a-InGaZnO4 cooled at a rate of 270 × 10¹² K/s, Zn atom (bonded to 5 O; 3.38 Å from the defect) at an O vacancy holding one H (charge -1; as H on metal; the missing O was bonded to 1 In, 1 Ga and 2 Zn; nearest metals Ga at 1.7 Å, Zn at 1.9 Å, In at 2.1 Å, Zn at 2.2 Å and Zn at 3.4 Å) by LAK on r2SCAN geometries (remark: such values missed their lab check; a learned potential made the glass; metals trap two of the electrons, and in HSE06 such forms are almost never as stable as charge +1; the sign means little, as η is near 1) => electric quadrupole interaction constant C_Q(⁶⁷Zn) -16.7 MHz
dissociation Si3H8* → SiH3SiHSiH3* + H* on the mixed Ru/Si-terminated RuSi(110) surface (CsCl structure) precovered with 2.1 tmm per nm², 0.97 nm² cell, tmm: trimethylenemethane by harmonic transition-state theory on rev-vdW-DF2 (remark: this method missed its lab check on clean surfaces' barriers; the barrier may be far too high, as the path may not begin at the reactant's lowest pose) => log10 of the reactive sticking probability at 300 °C, assuming no blocking by the layer 0.0
bare monoclinic ZrO2(-111), ordered monolayer of the thiol C11H25NS (R-SH → RS* + H*, R = 11-aminoundecyl, H* on a surface anion) by optB88-vdW on rev-vdW-DF2 geometries (remark: not checked against measurements; a small difference, which magnifies errors; at one density or more, protons moved, so the layer isn't quite the equation's product) => reaction energy per additional molecule as coverage goes from 2.25 to 4.51 nm⁻² (negative if favourable) -2.2 eV
acetylacetone (enol) adsorbed on bare amorphous Al2O3, coverage 0.90 per nm², reacted: split into C5H7O2 (on Al) and H (on O), 1 O-H bond opened by ωB97M-V//r2SCAN+rVV10 (remark: not checked against measurements; one small patch, and a learned potential made the glass; other products may be lower) => reactive chemisorption energy, gas-phase reference (negative = exothermic) -3.05 eV